DFT results

## NpPa3K4O12 (space group Im-3m, No. 229)
r2SCAN results
calculated bandgap energy: 1.23 eV

## HgCuCs2Br6 (space group I4/mmm, No. 139)
HSE06 results
calculated bandgap energy: 1.59 eV

## RuAgCl6 (space group R-3, No. 148)
HSE06 results
calculated bandgap energy: 1.03 eV

## Cr2Te3 (space group R-3)
r2SCAN+rVV10 results
calculated bandgap energy: 0.00 eV